{"compound": "orthorhombic BaO5RhSr2", "space_group": "Immm", "method": "DFT-LDA", "enthalpy of formation [eV/atom]": -2.64}
{"compound": "orthorhombic C3Si2", "space_group": "Imma", "method": "HSE06 hybrid DFT", "remark": "doubtful: it includes the strain energy of another functional's geometry", "enthalpy of formation [eV/atom]": 0.50}
{"compound": "tetragonal GaNbZr", "space_group": "I4/mmm", "method": "HSE06 hybrid DFT", "remark": "doubtful: it includes the strain energy of another functional's geometry", "enthalpy of formation [eV/atom]": -0.52}
{"compound": "trigonal C6FeP6Pb2", "space_group": "P-3", "method": "r2SCAN+rVV10", "enthalpy of formation [eV/atom]": 1.05}